Simulation summary

MACE-MPA-0 (machine-learned potential) gives monoclinic Sr$_{4}$PdPt$_{3}$As$_{4}$ in C2 a transverse speed of sound in a polycrystal of 1.941 km/s and an elastic Debye temperature of 224.6 K.